DFT results

| compound | system | functional | remark | zinc-67 quadrupolar coupling C_Q [MHz] | EFG asymmetry parameter η |
|---|---|---|---|---|---|
| low-density non-crystalline InGaZnO4 (mass density 5.53 g/cm³) | Zn atom (neighbours O at 1.90, 1.98 and 2.05 Å; H at 1.63 Å; nearest metal In at 3.26 Å; 1.63 Å from the defect) at an O vacancy holding two H (charge 0; as two H on metals; the missing O was bonded to 1 In, 1 Ga and 1 Zn; nearest metals Zn at 2.6 Å, In at 2.6 Å, Ga at 2.7 Å, Zn at 2.9 Å and Zn at 3.2 Å) | r²SCAN | such values missed their lab check; a learned potential made the glass | -14.9 | 0.86 |
| a-InGaZnO (In:Ga:Zn = 1:1:4) | Zn atom (bonded to 4 O at 1.94 to 2.03 Å), pristine, quenched model 2 | r²SCAN | such values missed their lab check; a learned potential made the glass | 24.6 | 0.30 |